r2SCANh gives Ca₇Ag₁₆MgSe₁₆ (calcium silver magnesium selenide) (space group #164) a calculated electronic band gap of 1.43 eV.
HSE06 hybrid DFT predicts that SnSiO₃ (space group #13) has a calculated electronic band gap of 3.39 eV.
r2SCAN meta-GGA gives Zr₃NiGa₃ intermetallic (space group #12) a calculated electronic band gap of 0.00 eV.
HSE06 hybrid DFT gives orthorhombic perovskite zinc metagermanate a calculated electronic band gap of 3.97 eV.
HSE06 hybrid DFT predicts that Ag₂HgSiSeS₃ (space group #8) has a calculated electronic band gap of 1.35 eV.
an optimally tuned hybrid with spin-orbit coupling predicts that Cu₂MgSiSeS₃ (space group #8) has a calculated electronic band gap of 3.00 eV.
r2SCAN+rVV10 predicts that Sr₃SbP (space group #14) has a calculated electronic band gap of 1.06 eV.
r2SCAN+rVV10 predicts that CdAs₄ (cadmium arsenide) (space group #14) has a calculated electronic band gap of 0.00 eV.
HSE06 hybrid DFT predicts that rock salt barium polonide has a calculated electronic band gap of 2.06 eV.
r2SCAN+rVV10 gives Zn₂Ga₂S₅ (zinc gallium sulfide) (space group #160) a calculated electronic band gap of 0.00 eV.
r2SCAN meta-GGA predicts that Zr₁₅RuO₃₂ (zirconium ruthenium oxide) (space group #1) has a calculated electronic band gap of 1.20 eV.
HSE06 hybrid DFT gives Na₃BrCl₂ (space group #164) a calculated electronic band gap of 5.53 eV.